{"compound": "amorphous 33.3Bi₂O₃–66.7TiO₂ (mol%)", "method": "r2SCAN+rVV10", "remark": "a learned potential made the glass; this method failed its lab check; its conductivities tend to be low", "thermal conductivity (Allen-Feldman, 300 K) [W/mK]": 0.716, "coefficient of thermal diffusivity at 300 K [mm²/s]": 0.311}